DFT results

Compound, System, Functional, Remark, Result
α-quartz silicon(IV) oxide, "B incorporated on the Si sublattice (B_Si), charge 0, spin 1/2, about C1 symmetry, nucleus: O with 2 Si at 1.60 to 1.62 Å, 2.59 Å from the atom with the most spin", r2SCAN on HSE06 geometries, in a test radical the isotropic part was over 25% off the all-electron value, isotropic ¹⁷O hyperfine coupling a -5.14 MHz; axial ¹⁷O hyperfine coupling b (A∥ = a + 2b) -10.9 MHz
bare Mo(110), "Co atom (in C5H5Co; bonded to 5 C, and to 4 Mo of the surface) of the adsorbed product of the step Co(C5H5)(CO)* → Co(C5H5)* + CO* (earlier: CoCp(CO)2 dissociates at its bond to CO), coverage 0.89 per nm²", r2SCAN ΔSCF on r2SCAN+rVV10 geometries, not checked against measurements; the product may have lower forms; less sure for a transition metal in a compound, "core-level Co 2p3/2 binding-energy shift (relative to Co bonded to 7 C in gaseous CoCp(CO)2, after adding the adsorbate-free surface's work function) -3.25 eV; initial-state part of the Co 2p3/2 shift (relative to Co bonded to 7 C in gaseous CoCp(CO)2, after adding the adsorbate-free surface's work function) 0.00 eV; final-state (screening) part of the Co 2p3/2 shift (relative to Co bonded to 7 C in gaseous CoCp(CO)2, after adding the adsorbate-free surface's work function) -3.25 eV"